{"compound": "TiCuAgF₈ (titanium copper silver fluoride)", "space_group": "P3m1", "method": "BEEF-vdW", "calculated band gap [eV]": 0.0}
{"compound": "CuInGe₂O₆", "space_group": "R3", "system": "cell parameters taken from CuInSn₂O₆", "method": "DFT-LDA", "calculated band gap [eV]": 0.0}